DFT results

Within PBE0, PbHg2ZnTeS3 (Pmm2) is found to have an energy of mixing from PbHg2ZnTe4 and PbHg2ZnS4 in the Pmm2 structure of -2.319 meV/atom.